[r2SCAN+rVV10] lone Cu adatom on a double pseudomorphic Ru layer supported on Cu(111) (remark: not checked against measurements; the adatom is partly embedded, or the surface buckles under it; probably depends on the cell's size; the slab's magnetism may be an artefact; the added element's arrangement is assumed): adatom migration barrier for hopping in the most favorable direction = 0.589 eV
[RPBE] single tungsten adatom on the (0001) surface of ruthenium with quarter-monolayer carbon coverage (remark: not checked against measurements; the adatom is metastable, as it's lower once it enters or rearranges the surface; it may sink or react before it hops; the added element's arrangement is assumed): adatom migration barrier for hopping in the most favorable direction = 1.055 eV
[RPBE] a single Ru adatom on Rh(111) with a quarter monolayer of Cl (remark: not checked against measurements; the adatom is metastable, as it's lower once it enters or rearranges the surface; it may sink or react before it hops; functionals disagree on its spin; the added element's arrangement is assumed): adatom migration barrier for hopping in the most favorable direction = 0.542 eV
[r2SCAN+rVV10] single Ru adatom on Cu-substituted Mo(110) (Cu in 1/4 of the top layer) (remark: not checked against measurements; the added element's arrangement is assumed): adatom migration barrier for hopping in the most favorable direction = 0.976 eV, adatom–surface atom exchange barrier, E_ex = 1.056 eV
[DFT (PBEsol)] single Mo atom adsorbed on a two-monolayer pseudomorphic Mo film on W(110) (remark: not checked against measurements; the added element's arrangement is assumed): adatom migration barrier for hopping in the most favorable direction = 0.632 eV
[r2SCAN+rVV10] a single Au adatom on Co(0001) (remark: this method missed its lab check on barriers): adatom migration barrier for hopping in the most favorable direction = 0.093 eV